Simulation summary

Si(100)-(2×1), with one Cl on each dimer atom, etch step (*Si)SiCl3 → *SiCl + SiCl2(g) (SiCl2 leaving; once the site has reacted with 2 Cl2; Ge in place of one of the site's Si neighbours), 1.18 nm² cell by transition-state theory on rev-vdW-DF2//r2SCAN+rVV10 (remark: r2SCAN+rVV10 missed its lab check on barriers; includes the strain of a crowded layer) => log10 of the first-order rate constant k (s⁻¹) for crossing the barrier at 25 °C 0.8, log10 of the first-order rate constant k (s⁻¹) for crossing the barrier at 250 °C 6.0, log10 of the first-order rate constant k (s⁻¹) for crossing the barrier at 600 °C 8.9
otherwise hydrogen-covered germanium (001)-(2×1) surface, reaction BH3(g) → BH2* + H* (dissociative adsorption; BH2 goes to the Sn atom and H to the Ge atom) at the two atoms of one dimer (bare Ge and bare Sn), slab model with a 2.56 nm² lateral cell by transition-state theory on r2SCAN+rVV10 (remark: this method missed its lab check on barriers) => log₁₀ of the first-order rate constant for reaction from the adsorbed state, in s⁻¹, at 300 °C 11.4, log₁₀ of the first-order rate constant for reaction from the adsorbed state, in s⁻¹, at 400 °C 11.6, log₁₀ of the first-order rate constant for reaction from the adsorbed state, in s⁻¹, at 500 °C 11.8
noncrystalline SiO2 surface with 4.1 OH per 100 Å², etch step (*O)2SiF2 + HF(g) + iPrOH(g) → (*O)SiF3 + *OH + CH3(CH(CH3)(OH))(g) (HF breaking the Si-O back bond, with iPrOH as the proton's relay; once the site has reacted with 1 HF), Si site with initial bond lengths Si-F 1.57, 1.58 Å and Si-O 1.60, 1.61 Å, breaking the 1.61 Å bond, 1.45 nm² cell by transition-state theory on HSE06-D3(BJ)//r2SCAN+rVV10 with a CCSD(T) cluster correction (remark: r2SCAN+rVV10 missed its lab check on barriers; one patch of a glass that a learned potential made; one site of one small amorphous model; the products lie above the transition state; the surface is metastable, as it has a lower form) => base-10 logarithm of the first-order rate constant in s⁻¹ for reaction of the adsorbed reactant at 25 °C 3.9, base-10 logarithm of the first-order rate constant in s⁻¹ for reaction of the adsorbed reactant at 250 °C 7.9, base-10 logarithm of the first-order rate constant in s⁻¹ for reaction of the adsorbed reactant at 600 °C 9.9
monoclinic HfO2(-111) ALD starting surface with 2.3 terminal hydroxyls and 2.3 bridging hydroxyls (OH) per nm², reaction O-H* + RuCp2 → O-Ru(C5H5)* + CpH (first ligand exchange), slab model with a 1.31 nm² lateral cell by transition-state theory on r2SCAN+rVV10 (remark: this method missed its lab check on barriers; the products lie above the transition state; the reference surface relaxed to a lower form) => log₁₀ of the first-order rate constant for reaction from the adsorbed state, in s⁻¹, at 100 °C -12.4, log₁₀ of the first-order rate constant for reaction from the adsorbed state, in s⁻¹, at 200 °C -7.1, log₁₀ of the first-order rate constant for reaction from the adsorbed state, in s⁻¹, at 300 °C -3.6, log₁₀ of the first-order rate constant for reaction from the adsorbed state, in s⁻¹, at 400 °C -1.2
otherwise clean Ge(001)-2×1, reaction SiH2* → Si* + H2(g) (elimination from an adsorbed fragment; the group's H leaves with one of its own H atoms) bridging neighbouring atoms of two dimers in one row (Ge and Ge), 2.56 nm² cell by transition-state theory on rev-vdW-DF2//r2SCAN+rVV10 (remark: not checked against measurements) => base-10 logarithm of the barrier-crossing rate constant in s⁻¹ at 300 °C -1.5, base-10 logarithm of the barrier-crossing rate constant in s⁻¹ at 400 °C 0.8, base-10 logarithm of the barrier-crossing rate constant in s⁻¹ at 500 °C 2.5
Mo(110) with its terrace covered by 5.4 Cl per nm², etch step *MoO2Cl + *Cl → MoO2Cl2(g) (the Mo is an adatom, and takes Cl from the terrace), periodic surface cell, 1.12 nm² in area by transition-state theory on r2SCAN+rVV10 (remark: not checked against measurements; the products lie above the transition state) => log10(k [s⁻¹]) from the initial minimum at 25 °C 10.6, log10(k [s⁻¹]) from the initial minimum at 250 °C 11.5, log10(k [s⁻¹]) from the initial minimum at 600 °C 12.0
hydroxyl-terminated α-Al2O3(0001), 15.3 bridging OH per nm², reaction O-H* + O-AlMeCl* → (O)2AlCl* + CH4 (later ligand exchange; following O-H* + AlMe2Cl → O-AlMeCl* + CH4; the grafted Al is bonded to one O and two OH of the surface), slab model with a 1.37 nm² lateral cell by transition-state theory on ωB97M-V//r2SCAN+rVV10 (remark: r2SCAN+rVV10 missed its lab check on barriers) => base-10 logarithm of the barrier-crossing rate constant in s⁻¹ at 100 °C 4.6, base-10 logarithm of the barrier-crossing rate constant in s⁻¹ at 200 °C 6.3, base-10 logarithm of the barrier-crossing rate constant in s⁻¹ at 300 °C 7.4, base-10 logarithm of the barrier-crossing rate constant in s⁻¹ at 400 °C 8.2
4H-SiC(0001) (rest of the surface covered with H), reaction SiH3* + H* → SiH2* + H2(g) (elimination from an adsorbed fragment; the group's H leaves with the other site's H, and its Si atom bonds to that site) at two neighbouring top atoms (Si-SiH3 and Si-H), simulation box cross-sectional area: 0.98 nm2 by transition-state theory on rev-vdW-DF2//r2SCAN+rVV10 (remark: not checked against measurements) => common logarithm of the barrier-crossing rate coefficient in s⁻¹ at 1100 °C 2.3, common logarithm of the barrier-crossing rate coefficient in s⁻¹ at 1350 °C 3.9, common logarithm of the barrier-crossing rate coefficient in s⁻¹ at 1600 °C 5.1
H-terminated Ge(001)-(2×1) with one monolayer of Si on top, bare only at the reaction site, reaction Cl* + H* → HCl(g) (recombinative desorption; both atoms leave one Si atom) with both atoms from the first of two neighbouring top atoms that aren't dimerised (SiH-Cl and SiH-H), slab model with a 2.56 nm² lateral cell by transition-state theory on HSE06-D3(BJ)//r2SCAN+rVV10 (remark: r2SCAN+rVV10 missed its lab check on barriers) => base-10 logarithm of the barrier-crossing rate constant in s⁻¹ at 300 °C -9.6, base-10 logarithm of the barrier-crossing rate constant in s⁻¹ at 400 °C -6.1, base-10 logarithm of the barrier-crossing rate constant in s⁻¹ at 500 °C -3.5
Re(0001) with 1.0 F per nm² on its terrace, etch step *Re + *F → ReF(g) (the Re is an adatom, and takes F from the terrace), 1.05 nm² cell by transition-state theory on r2SCAN+rVV10 (remark: not checked against measurements; a higher saddle may lie on the way; the products lie above the transition state) => log10 of the first-order rate constant k (s⁻¹) for crossing the barrier at 25 °C 5.3, log10 of the first-order rate constant k (s⁻¹) for crossing the barrier at 250 °C 8.5, log10 of the first-order rate constant k (s⁻¹) for crossing the barrier at 600 °C 10.2
Ir(111) with its terrace covered by 3.9 Br per nm², etch step *IrBr + *Br → IrBr2(g) (the Ir is an adatom, and takes Br from the terrace), periodic surface cell, 1.02 nm² in area by transition-state theory on r2SCAN+rVV10 (remark: not checked against measurements; the products lie above the transition state) => log10 of the first-order rate constant k (s⁻¹) for crossing the barrier at 25 °C 11.6, log10 of the first-order rate constant k (s⁻¹) for crossing the barrier at 250 °C 11.9, log10 of the first-order rate constant k (s⁻¹) for crossing the barrier at 600 °C 12.1
amorphous Si3N4 with 4.3 NH2 and 4.3 NH per nm², etch step (*N)3Si(NH2) + HF(g) + HF(g) → (*N)2SiF(NH2) + *NH + HF(g) (HF breaking the Si-N back bond, with a second HF as the proton's relay), at a site where one Si atom starts bonded to N at 1.73, N at 1.73, N at 1.79, N at 1.79 Å, 1.16 nm² cell by transition-state theory on RPBE//r2SCAN+rVV10 (remark: r2SCAN+rVV10 missed its lab check on barriers; a higher saddle may lie on the way; its edge-sharing tetrahedra may be unusually reactive; one patch of a glass that a learned potential made; one site of one small amorphous model; the saddle may be that of another motion; the surface is metastable, as it has a lower form) => log10 of the first-order rate constant in s⁻¹ for reaction of the adsorbed reactant at 25 °C 0.6, log10 of the first-order rate constant in s⁻¹ for reaction of the adsorbed reactant at 250 °C 5.7, log10 of the first-order rate constant in s⁻¹ for reaction of the adsorbed reactant at 600 °C 8.4